Computed values

[PBEsol] SnIn22ZnO32 [P-42m]: bulk modulus = 136 GPa
[PBEsol, with HSE06's band energies] SrZnOTe [P63mc], carriers: holes: hole mobility from full matrix elements, along the best axis = 110 cm²/(V s), hole mobility in the basal plane, where the crystal is tetragonal, trigonal or hexagonal = 110 cm²/(V s), hole mobility along c, where the crystal is tetragonal, trigonal or hexagonal = 12 cm²/(V s), weighted hole mobility, the mobility times the density-of-states mass to the power 3/2 = 25 cm²/(V s), momentum relaxation time of holes = 14 fs, size of the Seebeck coefficient with 10¹⁸ holes per cm³, by that model = 370 μV/K